hydroxylated α-quartz SiO2(0001) with 9.7 geminal silanols per nm², etch step (*O)SiF3 + HF(g) + iPrOH(g) → *OH + CH3(CH(CH3)(OH))(g) + SiF4(g) (HF breaking the last Si-O back bond, with iPrOH as the proton's relay; once the site has reacted with 1 HF), cell area 1.44 nm² | HSE06-D3(BJ)//r²SCAN+rVV10 (remark: r2SCAN+rVV10 missed its lab check on barriers) | intrinsic barrier from the adsorbed state 1.34 eV | ETS − E_separated reactants -0.06 eV | energy barrier of the back reaction from the adsorbed products 0.62 eV | overall activation energy with desorption included, taken as the largest climb from any state to a later one 1.34 eV
(0001)-oriented beta-Si3N4 with surface concentrations of 6.0 NH2/nm2 and 6.0 NH/nm2, reaction N-H* + TiBr4 → N-TiBr3* + HBr (first ligand exchange), simulation cell of area 1.50 nm² | RPBE//r²SCAN+rVV10 (remark: r2SCAN+rVV10 missed its lab check on barriers; a lower path may exist) | ΔE‡, largest minimum-to-saddle rise 0.79 eV | barrier height measured from the separated reactants 1.28 eV | reverse barrier from an intermediate 0.19 eV | effective barrier with desorption included (largest climb from any state to a later one along the reaction path) 1.28 eV
clean InAs(110) surface, etch step *AsH2 + *AsH → *As + AsH3(g) (AsH3 forming from AsH2 and a neighbouring AsH; once the site has reacted with 3 HBr), cell area 1.57 nm² | HSE06-D3(BJ)//r²SCAN+rVV10 (remark: not checked against measurements; a higher saddle may lie on the way; the initial surface may have a lower form) | activation energy barrier 1.52 eV | energy barrier of the back reaction from the adsorbed products 0.60 eV
diamond(111) surface, 1 ML F (one per top C atom), etch step (*C)3CF + F(g) → (*C)2CF2 + *C• (F• breaking the C-C back bond), cell area 0.88 nm² | r²SCAN+rVV10 (remark: this method missed its lab check on barriers; semilocal DFT tends to lower or remove radicals' barriers) | intrinsic barrier from the adsorbed state 5.47 eV | ETS − E_separated reactants 5.38 eV